DFT results

| formula | symmetry | method | remark | formation energy [eV/atom] |
|---|---|---|---|---|
| tetragonal Ca2MnIr4P3 | #115 | DFT-PBEsol | not the ground state | -0.75 |
| Hf2ZrC2N | Cm | DFT (r2SCAN) | - | -1.49 |